{"compound": "H_i in a-In-Ti-O (In:Ti = 5:1)", "system": "S5 (155-atom structural model)", "method": "hybrid DFT (HSE06)", "remark": "a learned potential made the glass; not checked against measurements; the RPA puts such levels lower in energy", "conduction band minimum minus the (+1/-1) transition level from the lowest formation energy over sites in each charge state (only the hydride included for -1) [eV]": -0.92, "Ec − E(+1/-1), lowest-energy site for each charge state [eV]": -0.56}
{"compound": "NH3-mediated Ge–Si bond hydrolysis in GeH2(OH)–SiH3 (SiGe cluster model) in water", "system": "with 3 extra explicit water molecules and 1 M etchant, via an associative route other than the lowest route identified", "method": "LC-ωPBE-D3(BJ)/SMD//B3LYP-D4", "remark": "this method missed its lab check; ωB97M-V's barriers for Ge and SiGe are far above those from measured etch rates", "Gibbs energy of activation at 25 °C taken as the largest increase from the reactants or any preceding minimum [kJ mol⁻¹]": 136.6}
{"compound": "β-Si3N4(0001) surface with NH2 and NH densities of 6.0 and 6.0 nm⁻², then with 1.3 nm⁻² of HF added", "system": "recoil ejection of NH3 from the surface, kick to the intact NH3 along the outward normal, no covalent anchoring, N sitting 0.64 Å lower than the highest atom, cell area 1.50 nm², 0 K", "method": "r²SCAN molecular dynamics", "remark": "not checked against measurements; may be off, as the trajectory didn't conserve energy well", "estimated final outward KE of escaped NH3 following a recoil of 0.4487 eV [eV]": 0.02}
{"compound": "gaseous Ge(SiCl3)Cl3", "system": "name: trichloro(trichlorosilyl)germane", "method": "G0W0@ωB97X-D3(BJ)//ωB97X-D3(BJ)", "binding energy of occupied level 1 counted down from the HOMO, degenerate levels counted once [eV]": 11.0, "binding energy of occupied level 2 counted down from the HOMO, degenerate levels counted once [eV]": 12.0, "binding energy of occupied level 3 counted down from the HOMO, degenerate levels counted once [eV]": 12.5, "binding energy of occupied level 4 counted down from the HOMO, degenerate levels counted once [eV]": 12.8, "binding energy of occupied level 5 counted down from the HOMO, degenerate levels counted once [eV]": 13.1, "binding energy of occupied level 6 counted down from the HOMO, degenerate levels counted once [eV]": 13.4}
{"compound": "all-amorphous Al2O3-on-InGaZn4O7 stack", "system": "added N atom (bonded to 4 Al at 1.84 to 1.86 Å; 2.1 Å into the amorphous Al2O3 from the interface) at an O vacancy with 2 N in place of 2 O beside it (charge 0; 0.7 Å into the amorphous Al2O3 from the interface) in a stack", "method": "hybrid DFT (HSE06)", "remark": "one small model of the interface; includes a wider rearrangement of the stack; atoms move off their sites", "ground-state IAO charge of N [e]": -1.16}
{"compound": "missing O atom near the interface of amorphous La2O3 with amorphous HfO2", "system": "mixed Hf/La coordination (1 Hf, 3 La), 0.5 Å inside a-La2O3 from interface 1", "method": "hybrid DFT (HSE06)", "remark": "one site in one model; this method missed its lab check", "isotropic 177Hf hyperfine splitting constant of the atom bearing the most spin density, in the +1 charge state [MHz]": 135.4}
{"compound": "one Sc atom filling a single Co vacancy 2.1 Å beneath the Al/Co-terminated (110) facet of CoAl", "method": "RPBE on rescaled rev-vdW-DF2 geometries", "remark": "the same calculation in rev-vdW-DF2 missed its lab check on pure metals; run without spin, though it may be magnetic", "ΔE for host + Sc(s) → host with Sc replacing one Co + Co(s, ferromagnetic) [eV]": 0.97, "ΔE_seg (this site minus the equivalent site at 4.1 Å depth) [eV]": -1.09}
{"compound": "anatase TiO2", "system": "yttrium substitutional on titanium", "method": "hybrid DFT (HSE06)", "nearest-neighbour Y–O distance, charge state +2 [Å]": 2.08, "off-center distance of the Y dopant, charge state +2 [Å]": 0.10, "nearest-neighbour Y–O distance, charge state +1 [Å]": 2.13, "off-center distance of the Y dopant, charge state +1 [Å]": 0.13}
{"compound": "ZnInGaO4", "space_group": "R3m", "system": "Sn on In's site, ordered model, charge +1", "method": "HSE06 (partly with r²SCAN force constants) + T-matrix", "remark": "not checked against measurements; the defect's scattering is probably a little low; a charged defect's resonance can depend on the cell's size; the real, disordered material conducts heat much less well", "lowest phonon scattering resonance frequency (sharp or broad) from phase-shift analysis [THz]": 3.2}
{"compound": "Ru", "space_group": "P63/mmc", "system": "B-N pair (interstitial B and interstitial N), 96-site supercell", "method": "RPBE on rescaled r²SCAN geometries", "remark": "not checked against measurements; may not be converged with the cell's size; may not be converged with the k-mesh; only an order of magnitude, with no vibrational entropy", "log₁₀ Keq for the pairing reaction X + Y ⇌ XY at 100 °C (dilute limit, concentrations normalized per host atom)": 0.8, "log₁₀ Keq for the pairing reaction X + Y ⇌ XY at 400 °C (dilute limit, concentrations normalized per host atom)": 0.6}
{"compound": "N_O point defect close to the interface of amorphous SiO2 on amorphous InGaZnO4", "system": "mixed Ga/In coordination (1 Ga, 2 In), 1.3 Å inside a-InGaZnO4 from interface 1", "method": "DFT (r2SCAN)", "remark": "one site in one model; one charge is only metastable; the glass itself may hold the carrier; includes a wider rearrangement of the stack; not converged with the cell's size; an unsure charge correction; the same calculation in HSE06 missed its lab check", "thermodynamic charge-state transition energy (+4/+3) measured from the valence band top of amorphous InGaZnO4 [eV]": 1.59}
{"compound": "amorphous In-Ga-Zn oxide (In:Ga:Zn = 1:3:6)", "system": "Zn atom (bonded to 4 O; 2.69 Å from the defect) at interstitial H (charge -1; as a hydroxyl; nearest metals Zn at 2.4 Å, In at 2.6 Å, Ga at 2.6 Å, Ga at 2.6 Å and Zn at 2.7 Å)", "method": "DFT (r2SCAN)", "remark": "not checked against measurements; a learned potential made the glass; metals trap two of the electrons, and in HSE06 such forms are almost never as stable as charge +1; without the cell's charged background, about 0.2 eV higher per unit of positive charge; with the core hole its sign may differ", "initial-state chemical shift of the Zn 1s binding energy from its mean in the defect-free film [eV]": 0.24, "initial-state chemical shift of the Zn 1s XPS binding energy from the same atom's defect-free value [eV]": 0.01}
{"compound": "Ti", "space_group": "P6_3/mmc", "system": "titanium vacancy at the unstable stacking fault (USF) on (10-10) for a slip vector of 1/3[-12-10]", "method": "RPBE on r²SCAN geometries", "remark": "not checked against measurements; the defect leaves one of the sites that were tried; this method finds another magnetic state", "segregation energy at the site closest to the fault plane (negative = bound) [eV]": -0.555}
{"compound": "HfAl3", "space_group": "I4/mmm", "system": "freestanding 1.88-nm-thick (101)-oriented thin film, D0₂₂ phase, N = 21 layers, Al-terminated both sides, cut at 0.90 Å above the next Al layer, 300 K, j ∥ [1-1-1]", "method": "PBEsol + non-self-consistent spin-orbit coupling on rescaled r²SCAN geometries", "remark": "not checked against measurements; partly reconstructed from the ideal cut", "G_ball/W [G₀/nm]": 8.87, "area-normalized ballistic conductance [×10¹⁵ S/m²]": 0.366, "per-area ballistic conductance ratio (G/A)/(G/A)_bulk": 0.763, "conductivity normalised by its bulk value at the same constant τ": 0.611}
{"compound": "surface reaction SiI2_ads → SiI_ads + I_ads on Ti5Si3(0001), Si/Ti termination", "method": "rev-vdW-DF2", "remark": "the program warned about an electronic state; further bonds break past the saddle", "breaking Si-I bond distance at the TS [Å]": 3.34, "transition-state imaginary-mode wavenumber with immobile slab atoms, sign dropped [cm^-1]": 45, "Bader charge on the adsorbate in the transition state (net) [e]": -0.86, "zero-point vibrational energy correction to the forward reaction barrier [eV]": -0.01}
{"compound": "γ-InSe (R3m) doped with N on 6.25% of the Se sites (1.1×10²¹ cm⁻³)", "system": "layered bulk, ordered neutral dopant array, 3m site with 3 nearest In in its layer's upper half along z, undoped-host r2SCAN+rVV10 cell, no SOC", "method": "TASK on r²SCAN+rVV10 geometries", "remark": "not checked against measurements; another form is close in energy, and other methods may prefer it; its carriers are neither clearly free nor bound; the valence band edge is ill-defined", "computed mean energy of the minority-spin N p level in the gap above the valence band edge [eV]": 0.24, "computed bottom of the N p in-gap level in the minority-spin channel, referenced to the valence band maximum [eV]": 0.09, "computed E_top of the minority-spin N p gap level − E_VBM [eV]": 0.35, "occupancy of the minority-spin N p-like gap state [%]": 0.0, "on-site N contribution to the minority-channel N p state in the forbidden gap [%]": 43}